DFT results

Au6InGa [P4/mmm] was studied in r2SCAN, where its NN Au–Au separation equals 2.87 Å, its Au–Ga nearest-neighbor distance equals 2.87 Å and its Au–In nearest-neighbor distance equals 2.96 Å. Sr2RhPdN [P4/mmm] was studied in r2SCAN, where its Rh–N nearest-neighbor distance equals 1.87 Å, its Sr–N nearest-neighbor distance equals 2.68 Å and its Sr–Pd nearest-neighbor distance equals 3.27 Å. Ba3AgAs4 [Immm] was studied in r2SCAN+rVV10, where its NN As–As separation equals 2.45 Å, its Ag–As nearest-neighbor distance equals 2.69 Å and its Ba–As nearest-neighbor distance equals 3.29 Å. Within r2SCAN+rVV10, RbPaBr5 [C2/c] is found to have a Pa–Br nearest-neighbor distance of 2.73 Å and a Rb–Br nearest-neighbor distance of 3.41 Å. Within r2SCAN+rVV10, Mg2Al2Te5 [P-3m1] is found to have an Al–Te nearest-neighbor distance of 2.52 Å and a Mg–Te nearest-neighbor distance of 2.87 Å. Na3Cr2TiTe6 [C2/m] was studied in r2SCAN+rVV10, where its Cr–Te nearest-neighbor distance equals 2.78 Å, its Ti–Te nearest-neighbor distance equals 2.84 Å and its Na–Te nearest-neighbor distance equals 3.14 Å. Within r2SCAN, Ag5Sn [C2/m] is found to have a NN Ag–Ag separation of 2.94 Å and an Ag–Sn nearest-neighbor distance of 2.95 Å. Within r2SCAN, LaYNi2Si2 [P-3m1] is found to have a Ni–Si nearest-neighbor distance of 2.30 Å, an Y–Ni nearest-neighbor distance of 3.04 Å and a La–Si nearest-neighbor distance of 3.19 Å. Ta3RuPt2 [Pmma] was studied in r2SCAN, where its Ta–Ru nearest-neighbor distance equals 2.71 Å and its NN Pt–Pt separation equals 2.76 Å. Rb2PuBr6 [Fm-3m] was studied in r2SCAN+rVV10, where its Pu–Br nearest-neighbor distance equals 2.74 Å and its Rb–Br nearest-neighbor distance equals 3.81 Å. Cs2Ga2As2O [C2/m] was studied in r2SCAN+rVV10, where its Ga–O nearest-neighbor distance equals 1.87 Å, its Ga–As nearest-neighbor distance equals 2.51 Å and its Cs–O nearest-neighbor distance equals 3.21 Å. NdMgPt [P-62m] was studied in r2SCAN, where its Mg–Pt nearest-neighbor distance equals 2.74 Å and its Nd–Pt nearest-neighbor distance equals 3.07 Å.